First-principles data

AsNiO3(10-10) surface [P-31m], on: cation by r²SCAN+U → CO adsorption energy at a metal or metalloid cation site -0.75 eV, H2O adsorption energy at a metal or metalloid cation site -1.21 eV, adsorption energy difference (CO minus H2O) at a metal or metalloid cation site 0.46 eV
double perovskite Ba2NiO6W(111) surface by r²SCAN+U → CO adsorption energy at a metal or metalloid cation site -0.57 eV
LaO6Ti2Y(010) surface [Pmc2_1] by r²SCAN+U → CO adsorption energy at a metal or metalloid cation site -1.25 eV
Li3O10Ti2V3(11-2) surface [P-1], on: cation by r²SCAN+U → CO adsorption energy at a metal or metalloid cation site -0.71 eV, H2O adsorption energy at a metal or metalloid cation site -0.94 eV, adsorption energy difference (CO minus H2O) at a metal or metalloid cation site 0.23 eV
Bi2NiO6 [P42/mnm], (110) surface, on: cation, u: Ni 6 by r²SCAN+U with 6 eV on Ni → CO adsorption energy at a metal or metalloid cation site -0.40 eV
O4TiV2(11-2) surface [P-1], on: cation by r²SCAN+U → CO adsorption energy at a metal or metalloid cation site -1.06 eV, H2O adsorption energy at a metal or metalloid cation site -0.79 eV, adsorption energy difference (CO minus H2O) at a metal or metalloid cation site -0.27 eV
Y3VO6 [R-3], (21-31) surface by r²SCAN+U → CO adsorption energy at a metal or metalloid cation site -1.22 eV